Computed values

Formula & System & Method & Remark & Added area-specific resistance vs. the undoped boundary [fΩ m²] & Area-normalized resistance [fΩ m²] & Mean electron reflectivity [%] & Specific Landauer conductance (per unit area) [×10¹⁵ S/m²] \\
\hline
B-doped (11-22)[1-100] symmetric tilt grain boundary in hcp Ru & interstitial site, solute coverage 4.23 atoms/nm² & r²SCAN + Landauer transport & this method missed its lab check on pure metals' clean boundaries; may not be converged & 0.014 & 0.406 & 40.5 & 0.9985 \\